Simulation summary

We ran GGA-PBEsol on Fe<sub>7</sub>Pt<sub>8</sub>Co (space group Cmmm, orthorhombic) and found that its energy of formation is -0.2 eV/atom.

When KAlSTe (space group Pmm2) is calculated with GGA-PBEsol, the energy of formation is -0.8 eV/atom.

We ran r²SCAN on ordered SrZr<sub>0.5</sub>Hf<sub>0.5</sub>O<sub>3</sub> (space group I4/m, tetragonal) (remark: doubtful: it includes the strain energy of another functional's geometry) and found that its energy of formation is -3.7 eV/atom.

We ran GGA-PBE on NbW<sub>3</sub> (space group Cmmm, orthorhombic) (remark: doubtful: it includes the strain energy of another functional's geometry) and found that its energy of formation is 0.0 eV/atom.

We ran SCAN on Co<sub>2</sub>Ni<sub>3</sub>Cu<sub>3</sub> (space group P4mm, tetragonal) (remark: doubtful: it includes the strain energy of another functional's geometry) and found that its energy of formation is 0.0 eV/atom.

When HfZn<sub>3</sub> (space group Pm-3m, cubic) is calculated with PET-OMAD-S (machine-learned potential), the energy of formation is -0.2 eV/atom.

When ordered Mg<sub>0.625</sub>Cd<sub>0.375</sub>S (space group Cmm2, orthorhombic) is calculated with GGA-PBEsol, the energy of formation is -1.1 eV/atom.

When Cs<sub>2</sub>LiGaI<sub>6</sub> (space group P4/mmm, tetragonal) is calculated with GGA-PBEsol, the energy of formation is -1.2 eV/atom.

When ordered Hf<sub>0.5</sub>Ti<sub>0.5</sub>Si<sub>0.5</sub>Ge<sub>0.5</sub> (space group Pmm2, orthorhombic) is calculated with PET-OMAD-S (machine-learned potential), the energy of formation is -0.5 eV/atom.

We ran PET-OMAD-S+D3(BJ) (machine-learned potential) on ordered Ta<sub>0.25</sub>Nb<sub>0.75</sub>P (space group Cc, monoclinic) (Cc order with 38% unlike pairs) and found that its energy of formation is -1.1 eV/atom.

When TaAl<sub>5</sub> (space group P-3m1, trigonal) is calculated with PET-MAD-S 1.6 (machine-learned potential), the energy of formation is 0.0 eV/atom.

We ran PET-OMat-S+D3(BJ) (machine-learned potential) on In<sub>6</sub>Se<sub>5</sub>S (space group Cm, monoclinic) and found that its energy of formation is -0.5 eV/atom.

When GeC<sub>2</sub>O<sub>6</sub> (space group C222, orthorhombic) is calculated with r²SCAN, the energy of formation is -1.0 eV/atom.

We ran revPBE on SrLaInO<sub>4</sub> (space group I4mm, tetragonal) (remark: doubtful: it includes the strain energy of another functional's geometry) and found that its energy of formation is -2.3 eV/atom.

When Ba<sub>2</sub>ZrSnO<sub>6</sub> (space group P4/mmm, tetragonal) is calculated with GGA-PBE (remark: doubtful: it includes the strain energy of another functional's geometry), the energy of formation is -2.7 eV/atom.

We ran SCAN on silicon pyrophosphate (SiP<sub>2</sub>O<sub>7</sub>) (space group P6<sub>3</sub>/m, hexagonal) (started as P63) (remark: doubtful: it includes the strain energy of another functional's geometry) and found that its energy of formation is -2.6 eV/atom.

We ran GGA-PBEsol on CuPAsI (space group Pmm2, orthorhombic) and found that its energy of formation is 0.3 eV/atom.

When ordered Hf<sub>0.5</sub>Zr<sub>0.5</sub>SiO<sub>4</sub> (space group Pmm2, orthorhombic) is calculated with GGA-PBEsol, the energy of formation is -2.7 eV/atom.

We ran SevenNet-l3i5 (machine-learned potential) on Rh<sub>2</sub>Cu<sub>3</sub>Al<sub>3</sub> (space group P-6m2, hexagonal) and found that its energy of formation is -0.4 eV/atom.

We ran PW91 on AuCu<sub>2</sub>AsSe<sub>4</sub> (space group P-42m, tetragonal) and found that its energy of formation is 0.0 eV/atom.

We ran PET-OMAD-S (machine-learned potential) on KYAl<sub>8</sub> (space group C2/m, monoclinic) and found that its energy of formation is -0.1 eV/atom.

When La<sub>2</sub>Sc<sub>3</sub>N<sub>5</sub> (space group Immm, orthorhombic) is calculated with GGA-PBE (remark: doubtful: it includes the strain energy of another functional's geometry), the energy of formation is -1.5 eV/atom.

We ran PBE+U on Sr<sub>2</sub>VO<sub>3</sub>F (space group P4/nmm, tetragonal) and found that its energy of formation is -3.2 eV/atom.

When beta-MoGe2 (space group I4/mmm) is calculated with GGA-PBE, the energy of formation is -0.2 eV/atom.